Pb(XeF2)3(AsF6)2 (C2/m) was studied in r²SCAN+rVV10, where its mean Bader charge (Pb) equals 1.74 e, its mean Bader charge (As) equals 3.26 e, its mean Bader charge (Xe) equals 1.28 e and its mean Bader charge (F) equals -0.67 e.

Within r²SCAN+U+rVV10, triclinic Cl$_{10}$CuW$_2$ (P$\bar{1}$) is found to have a mean Bader charge (Cu) of 0.99 e, a mean Bader charge (W) of 2.13 e and a mean Bader charge (Cl) of -0.52 e.

Within r²SCAN, BaIn11Ga (C2/m) is found to have an absorption of a small sphere in water (400 to 700 nm) of 6.5 μm²/μm³ and an absorption of a small sphere in water (700 to 1350 nm) of 1.6 μm²/μm³.

Within r²SCAN, LaRh2Ga2 (P4/nmm) is found to have a field gradient Vzz (La) of -0.75 ×10²¹ V/m², a field gradient's asymmetry (La) of 0.00, a quadrupole coupling size (La) of 3.75 MHz and a highest NQR line (La) of 0.804 MHz.

Within r²SCAN, cubic Eu$_3$Ni$_6$Si$_2$ (Im$\bar{3}$m) is found to have an electrons per atom (filled shells, Eu 5d) of 2.1, a band centre from the Fermi level (filled shells, Eu 5d) of -2.77 eV, an electrons per atom (filled shells, Eu 4f) of 6.7, a band centre from the Fermi level (filled shells, Eu 4f) of -0.46 eV, an electrons per atom (filled shells, Ni 3d) of 8.9 and a band centre from the Fermi level (filled shells, Ni 3d) of -1.93 eV.

Within r²SCAN, rhombohedral CSnZr$_6$ (R$\bar{3}$) is found to have a nearest neighbours (Zr–C) of 2.27 Å and a nearest neighbours (Zr–Sn) of 3.16 Å.

Within r²SCAN, hexagonal Hf$_6$IrSe$_2$ (P$\bar{6}$2m) is found to have a resistivity times mean free path along worst axis of 62.8 ×10⁻¹⁶ Ω m².

rhombohedral Mg$_3$Rh$_4$Sc (R$\bar{3}$m) was studied in r²SCAN, where its resistivity times mean free path along worst axis equals 10.7 ×10⁻¹⁶ Ω m².